Pca2₁ Hf0.5Zr0.5O2 with 3.12% Al on cation sites and 1.56% F on anion sites, σ = 0, single SQS configuration, Zr16Hf15AlO63F by r2SCAN+rVV10 (remark: not checked against measurements) → a 5.255 Å, b-axis lattice parameter 5.029 Å, unit-cell edge c 5.061 Å
non-crystalline Si4O5N2, reaction Si-N + HF → Si-F + H-N of one molecule with one Si-N bond, at one 1.84 Å bond picked for a low product, with the attacked Si bonded to 3 O and 1 N, and the leaving N to 3 Si at angles of 110° and 142° to the bond, in the product by r2SCAN+rVV10 (remark: a learned potential made the glass) → Si–N distance (attacked atom to leaving atom) 3.64 Å, Si(attacked)–F(molecule) distance 1.60 Å, distance d(F–H) between the molecule's F and the H being transferred 1.77 Å, N(leaving)–H(transferred) distance 1.01 Å